First-principles data

Q: What does HSE06 give for the neutral point defect V_{Sc} in Ta₃Sc₂C₄ (space group C2/m) (27-atom cell, chemical potentials of the pure elements) (remark: doubtful: it includes the strain energy of another functional's geometry)?
A: The formation enthalpy is 5.4 eV.

Q: What does PBEsol give for MgZn2InGaO6 (space group Pm)?
A: The density is 5.529 g cm⁻³, the mean nearest-neighbor separation is 1.966 Å, the cell length a is 5.741 Å, the lattice constant b is 3.309 Å, the lattice parameter c is 13.90 Å and the β (conventional cell) is 97.63 degrees.

Q: What does r²SCAN give for ordered Ti₃Al₀.₅In₀.₅O (space group Amm2)?
A: The formation enthalpy is -1.3 eV per atom.

Q: What does HISS give for SnInAuZr (space group Pmmm)?
A: The near-Fermi-level density of states (DOS, window half-width ≈ 0.4 eV) is 0.326 states/eV per atom.

Q: What does PBEsol+DMFT give for NiYSiN (space group P4/nmm)?
A: The largest persistent d-electron local moment in the paramagnet is 0.060 μ_B, the max. d-shell μ_inst is 0.976 μ_B and the effective mass enhancement is 1.133.

Task: estimate the optB88-vdW result for a neutral Ti vacancy in HfTi4C5 (space group I4/m) (40-atom cell, from the pure elements) (remark: doubtful: it includes the strain energy of another functional's geometry).
Answer: formation enthalpy 8.6 eV

Task: estimate the HSE06 result for a (11-20) slab of Ga₂Rh₃Mn (space group P-3m1) (8.5 Å slab).
Answer: work function Φ 4.5 eV

Q: What does MGGAC give for a (11-20) slab of Rb₂O (space group R-3m) (6.3 Å slab) (remark: doubtful: the cells may differ in a second way, such as a distortion that only some of them made, so their differences needn't come from the stated change)?
A: The calculated direct band gap is 0.724 eV.

Q: What does r²SCAN give for the neutral point defect Sb_{Br} in SrCsSbBr₆ (space group P312) (27-atom supercell)?
A: The net magnetic moment of the simulation cell (spin only) is 1.999 μ_B and the maximum site-projected spin moment is 0.721 μ_B.

Q: What does PBEsol give for Ni₂CoMo (space group I4/mmm)?
A: The K0 is 270 GPa.

Q: What does PBEsol give for Sr₈TeSe₃H₈ (space group C2/m) (remark: doubtful: it relaxed to a cell whose proportions differ from the given one's by over 8%)?
A: The mean atomic volume is 20 A^3/atom.

Q: What does r²SCAN give for AgKC₂ (space group P4/mmm)?
A: The mean atomic volume is 24 A^3/atom.

Task: estimate the LDA result for Zr substituting for Sc (site 2 of 2) in LaYSc6 (space group P-6m2) (5.56% Zr).
Answer: near-Fermi-level density of states (DOS, window half-width ≈ 0.4 eV) 1.714 states/eV per atom

Q: What does PBEsol give for Al substituting for In (site 1 of 2) in YZnIn6 (space group P4/mmm) (1 in 24)?
A: The substitution energy E_sub is 0.3 eV.

Task: estimate the TM result for HfTaAg (space group P4/nmm).
Answer: near-Fermi-level density of states (DOS, window half-width ≈ 0.4 eV) 0.822 states/eV per atom

Q: What does PBEsol give for a (10-11) slab of Ag₂Pt (space group P-3m1) (11.4 Å slab)?
A: The work function Φ is 4.8 eV.

Task: estimate the r²SCAN result for the neutral point defect Vac_{N} (next to 5 Ti and 1 V) in VTi₄ZrN₆ (space group P1) (36-atom cell, chemical potentials of the pure elements).
Answer: formation enthalpy 2.9 eV

Q: What does HISS give for a (11-20) slab of AgNi₂Co₃ (space group P-6m2) (6.4 Å slab) (remark: doubtful: the cells may be in different spin or electronic states, so their differences needn't come from the stated change)?
A: The near-Fermi-level density of states (DOS, window half-width ≈ 0.2 eV) is 0.179 states/eV per atom, the spin polarisation of the electronic states near the Fermi level is 11.09 % and the maximum site-projected spin moment is 2.155 μ_B.

Q: What does r²SCAN give for the neutral point defect V_{Ge} in RhSc₂GeSi (space group C2/m) (30-atom cell, chemical potentials of the pure elements)?
A: The formation enthalpy is 3.2 eV.

Task: estimate the LDA result for a (100) slab of BiBaS₂F (space group P4/nmm) (8.4 Å slab).
Answer: valence band maximum below the vacuum level 5.3 eV

Task: estimate the r²SCAN result for a (11-20) slab of Ga₃B₂P₃Sb₂ (space group R3m) (3.8 Å slab).
Answer: electron affinity χ 3.9 eV

Task: estimate the MACE-MPA-0 (machine-learned potential) result for Hf4Ti2Si3Ge (space group Cm).
Answer: G_VRH 72.01 GPa, Hill-averaged Young's modulus 185.1 GPa, maximum zone-centre vibrational frequency of the computational cell 398.8 cm^-1, formation energy referenced to the C2/m phases of Hf₂TiSi₂ and Hf₂TiGe₂ 15.65 meV atom⁻¹, Poisson's ratio νH in the Hill approximation 0.285 and longitudinal acoustic velocity (polycrystalline average) 5.119 km/s

Task: estimate the MACE-MPA-0 (machine-learned potential) result for TaCs₂BrCl₃I₂ (space group Fmm2).
Answer: formation enthalpy -1.5 eV per atom

Task: estimate the r²SCAN result for the neutral point defect V_{Pd} (next to 2 Nb, 8 Pd and 2 Sn) in SnPd₆Nb (space group P4/mmm) (32-atom supercell).
Answer: near-Fermi-level density of states (DOS, window half-width ≈ 0.4 eV) 0.529 states/eV per atom

Task: estimate the HISS+SOC result for a (001) slab of CrLa₂O₆ (space group C2/c) (12.0 Å slab).
Answer: electron affinity χ 2.7 eV

Task: estimate the r²SCAN result for a (110) slab of Al₂CuNi (space group Fm-3m) (8.2 Å slab).
Answer: work function Φ 4.8 eV

Q: What does r²SCAN give for a (10-10) slab of AuIr₂Y₃Mg₃ (space group P-62m) (12.7 Å slab)?
A: The mean nearest-neighbor separation is 2.739 Å, the film thickness measured between the outermost atomic centers is 11.49 Å and the minimum interatomic distance is 2.601 Å.

Task: estimate the HSE06 result for GaIr₂Ca₂ (space group Immm).
Answer: near-Fermi-level density of states (DOS, window half-width ≈ 0.4 eV) 0.292 states/eV per atom

Task: estimate the r2SCAN+SOC result for TaNb2Ge2 (space group P4/mbm) (remark: doubtful: it includes the strain energy of another functional's geometry).
Answer: formation enthalpy -0.5 eV per atom

Q: What does LDA give for Au substituting for Rh in Y4RhAl (space group F-43m) (1 in 4)?
A: The near-Fermi-level density of states (DOS, window half-width ≈ 0.4 eV) is 0.954 states/eV per atom.

Q: What does HSE06 give for a (010) slab of InZn₃Ca₂ (space group Cm) (6.8 Å slab)?
A: The near-Fermi-level density of states (DOS, window half-width ≈ 0.2 eV) is 0.387 states/eV per atom.

Q: What does PET-MAD-S 1.6 (machine-learned potential) give for the neutral point defect V_{Pt} (site 1 of 4) in SnPt₉Mg₂ (space group P4/mmm) (24-atom cell, chemical potentials of the pure elements)?
A: The formation enthalpy is 0.8 eV.